Calculated properties

Formula  Symmetry  Case  Theory  Result  expt.
scandium(III) sulfide  P-1  n-type conduction  HSE06 + SOC  S at carrier concentration 1e+18 cm⁻³ and T = 300 K -632 μV K⁻¹; S at carrier concentration 1e+19 cm⁻³ and T = 300 K -433 μV K⁻¹; S at carrier concentration 1e+20 cm⁻³ and T = 300 K -237 μV K⁻¹; S at carrier concentration 1e+21 cm⁻³ and T = 300 K -55 μV K⁻¹  -
Ba2Ti11O24  P1  -  HSE06  optical dielectric constant 4.76; refractive index 2.18; optical anisotropy Δn 0.201; normal-incidence reflectance below the band gap 0.138; electronic polarizability 59.7 Å³ per formula unit  -
Ba2NdAlO5  P21  -  r2SCAN  mean force-constant self-term for Ba 95 N/m; mean force-constant self-term for Nd 224 N/m; mean force-constant self-term for Al 440 N/m; mean force-constant self-term for O 163 N/m  -
rock salt calcium selenide  Fm-3m  -  r²SCAN and r²SCAN+rVV10  optical dielectric constant 5.11; ε0 − ε∞ 5.65; refractive index 2.26; optical anisotropy Δn 0.000; normal-incidence reflectance below the band gap 0.149; electronic polarizability 7.11 Å³ per formula unit  electronic permittivity 5.04 (rock-salt), refractive index 2.274 (B1, at 589 nm)
La3InO6  Cmc2_1  -  r2SCAN  single-axis rms displacement u_rms (La, 298 K) 0.073 angstrom; single-axis rms displacement u_rms (In, 298 K) 0.081 angstrom; single-axis rms displacement u_rms (O, 298 K) 0.091 angstrom  -
ZnIn2Te2Se2  P1  -  r²SCAN+rVV10  Zn–Se nearest-neighbor distance 2.46 angstrom; In–Se nearest-neighbor distance 2.61 angstrom; Zn–Te nearest-neighbor distance 2.65 angstrom  -
ordered ZnTe0.5S0.5  P-4m2  -  r2SCAN  Zn–S nearest-neighbor distance 2.39 angstrom; Zn–Te nearest-neighbor distance 2.60 angstrom  -
silver chromium diselenide  R3m  -  r2SCAN  Δa/a (%) per 1% ΔV/V 0.41; percentage lattice strain Δc/c at 1% volume dilatation 0.17  -